Compound, Space group, Case, Method, Remark, Result
La2H5, I41/amd, -, MS2, -, density of states within about 0.4 eV of the Fermi level 0.169 states/eV per atom
Zr2AlN, P63/mmc, "O_N center, 25% O doping", DFT (PBE), -, density of states within about 0.4 eV of the Fermi level 0.426 states/eV per atom
Nb2VCN2, Amm2, -, WC, -, density of states within about 0.4 eV of the Fermi level 0.501 states/eV per atom
HfZr4TiN6, Cm, "S_N center (site 3 of 6), 1 of 18 replaced", DFT (PBE), -, density of states within about 0.4 eV of the Fermi level 0.322 states/eV per atom
WSn3S8, R-3m, "neutral H interstitial, 24-atom cell", DFT (PBE), -, density of states within about 0.4 eV of the Fermi level 0.236 states/eV per atom
LiPdAl2, Fm-3m, "Mn_Li center, 1 of 8 replaced", DFT-LDA, -, density of states within about 0.4 eV of the Fermi level 0.275 states/eV per atom
hexagonal tungsten mononitride, P-6m2, "Sb_W center, 12.5% Sb doping", DFT (PBE), -, density of states within about 0.4 eV of the Fermi level 0.239 states/eV per atom
MnP-type palladium monosilicide, Pnma, -, DFT (PBE), -, density of states within about 0.4 eV of the Fermi level 0.272 states/eV per atom
9R metallic lithium(11-20) surface, R-3m, d_slab = 7.7 Å, vdW-DF-cx, -, density of states within about 0.4 eV of the Fermi level 0.485 states/eV per atom
Zr2NbSiN2, Cm, -, DFT-LDA, -, density of states within about 0.4 eV of the Fermi level 0.439 states/eV per atom
WHfMo2S5Se3, Pm, -, optB88-vdW, -, density of states within about 0.4 eV of the Fermi level 0.275 states/eV per atom; energy of mixing from WMo3S5Se3 and WHf3S5Se3 in the Pm structure 29.48 meV/atom
TaMoSe4, P-6m2, "Te_Se center (next to 3 Ta), 1 of 16 replaced", r2SCAN meta-GGA, doubtful, density of states within about 0.4 eV of the Fermi level 0.300 states/eV per atom